ordered Hf0.5Zr0.5O2 [Pc], pair made of a La dopant on a Hf site and a W dopant on a Hf site, polar orthorhombic phase, Hf and Zr in alternate (001) planes, charge -2, spin 3/2, about C1 symmetry, nucleus: W with 6 O at 2.07 to 2.19 Å, part of the defect and with the most spin by PBEsol on HSE06 geometries (remark: transition-metal guests' couplings missed their lab check; the orbital term is left out, and may be large; the isotropic part lacks core polarization) → b(¹⁸³W) (hyperfine tensor with A∥ = a + 2b) -2.96 MHz
PtAl2 [Fm-3m], free-standing 0.21 nm thick (110) film, 1 atomic layer, 300 K, current along [001] by PBEsol on rescaled r2SCAN geometries (remark: not checked against measurements) → G_ball/W 2.67 G₀/nm, specific ballistic conductance Gb/A 0.991 ×10¹⁵ S/m², ballistic conductance per area normalized to the bulk value 1.08, conductivity ratio σ/σ_bulk assuming equal, constant relaxation times 0.843
AbC BaC-stacked SnSSe on ZrSe2, with SnSSe ordered S-Sn-Se from the bottom, sites lettered from the bottom, anions in capitals, strained to a common lattice by rev-vdW-DF2 (remark: not checked against measurements; sensitive to the choice of valence shells) → ΔE vs. AbC AcB stacking 11.27 meV per unit cell, interlayer distance between facing atomic planes 3.007 Å
OsAl [Pm-3m], Ir migration by the vacancy mechanism, on Os's site, paired with a vacancy of Os by RPBE on r2SCAN geometries (remark: not checked against measurements; an upper bound; activation energies built on it missed their lab check) → migration barrier in all three dimensions 2.85 eV, highest saddle-point energy for solute jumps, relative to the most stable solute–vacancy pair 2.74 eV
the aqueous cleavage of the Ta-O bond of TaO(OH)2-OTaO(OH)2 (a cluster model of Ta2O5) by HF2⁻, 4 further explicit waters, etchant at 1 mol/L, a path on which the metal first binds the new group by LC-ωPBE-D3(BJ)/SMD//B3LYP-D4 (remark: this method missed its lab check; the metal has fewer neighbors than in many solids, so may react far more easily than its film; the metal may hold too few waters; ωB97M-V's barriers on metals are below measured ones; forms with a further bridge, which can be much lower, were left out) → Δ‡G at 25 °C (greatest increase from the reactants or any preceding local minimum) 58.1 kJ mol⁻¹, log10 of the Eyring rate constant per bond (s⁻¹) at 25 °C and 1 M etchant 2.6
SiH3N(C(CH3)(NCH(CH3)2))(CH(CH3)2)* → SiH2N(C(CH3)(NCH(CH3)2))(CH(CH3)2)* + H* on Cu(111) by optB88-vdW//rev-vdW-DF2 (remark: the same calculation in rev-vdW-DF2 missed its lab check) → ETS relative to the gas-phase reactant -0.83 eV
BN, recoiling N atom, hexagonal BN structure, bonded to 3 B, 192-atom cell at 0 K, at r2SCAN+rVV10's lattice, kicked along [1 -0.55 -0.45 -0.43], 45° from pointing at a bonded neighbour, on a line that passes 0.6 Å from the N atom 5.0 Å ahead, one trajectory after a recoil of 24.8 eV by r2SCAN molecular dynamics → displacement of the primary knock-on atom from its lattice site at 2.43 fs 0.44 Å, displacement of the primary knock-on atom from its lattice site at 3.67 fs 0.64 Å, displacement of the primary knock-on atom from its lattice site at 5.65 fs 0.93 Å, displacement of the primary knock-on atom from its lattice site at 7.88 fs 1.22 Å, displacement of the primary knock-on atom from its lattice site at 12.05 fs 1.69 Å, displacement of the primary knock-on atom from its lattice site at 17.11 fs 2.14 Å
Mo [Im-3m], Ta on a lattice site, 108-site supercell by r2SCAN meta-GGA → atomic magnetic moment of tantalum 0.00 μB